Within r²SCAN + T-matrix and Boltzmann transport, K incorporated on the C sublattice (K_C) in 4H-silicon carbide (4H structure, defect on C_h with net charge +1 and 2 unpaired electrons, carrier scattering not included, 1e20 defects per cm³, mean over crystal directions) (remark: this method missed its lab check on dopants that give free carriers; the defect's scattering is probably a little low; leaves out scattering by the defect's spin or reorientation) is found to have a lattice thermal conductivity at 200 K of 284 W/(m K), a lattice thermal conductivity at 400 K of 128 W/(m K) and a lattice thermal conductivity at 600 K of 88.1 W/(m K). Bi incorporated on the As sublattice (Bi_As) in indium(III) arsenide (InAs) (neutral, defect concentration 1 × 10²⁰ cm⁻³) was studied in r²SCAN + T-matrix and Boltzmann transport (remark: this method missed its lab check; the host's gap nearly or wholly closes in this functional), where its lattice thermal conductivity at 200 K equals 19.0 W/(m K), its lattice thermal conductivity at 400 K equals 10.3 W/(m K) and its lattice thermal conductivity at 600 K equals 6.99 W/(m K). Within HSE06 (partly with r²SCAN force constants) + T-matrix and Boltzmann transport, Bi incorporated on the Ga sublattice (Bi_Ga) in β-gallium(III) oxide (C2/m) (1 × 10²⁰ charge-neutral defects per cm³ on octahedral gallium sites, mean over crystal directions) (remark: the same calculation in r2SCAN missed its lab check) is found to have a lattice thermal conductivity at 200 K of 15.6 W/(m K), a lattice thermal conductivity at 400 K of 8.59 W/(m K) and a lattice thermal conductivity at 600 K of 6.12 W/(m K). Within HSE06 (partly with r²SCAN force constants) + T-matrix and Boltzmann transport, Cd incorporated on the Si sublattice (Cd_Si) in zinc-blende GeSi (ordered host, 1×10²⁰ defects per cm³ in charge state -2, excluding free-carrier scattering) (remark: the same calculation in r2SCAN missed its lab check on dopants that give free carriers; the real, disordered material conducts heat much less well) is found to have a lattice thermal conductivity at 200 K of 59.1 W/(m K), a lattice thermal conductivity at 400 K of 35.0 W/(m K) and a lattice thermal conductivity at 600 K of 26.6 W/(m K).